Calculations on the reaction SiI* + H* → HI* + Si* on Mo/Si-terminated tetragonal MoSi2(110) with r2SCAN+rVV10//rev-vdW-DF2 (remark: the same calculation in rev-vdW-DF2 missed its lab check; no saddle was found on the path) yield an E_a along the proposed path (from separately adsorbed reactants) of 1.62 eV. Calculations on the PtF6 + Al → PtF5 + AlF reaction with all species adsorbed on Pt(111) with RPBE//rev-vdW-DF2 (remark: a lower minimum lies just before the saddle; no saddle was found on the path; the top lies below the separated reactants or products) yield an E_a along the proposed path (from separately adsorbed reactants) of -0.25 eV.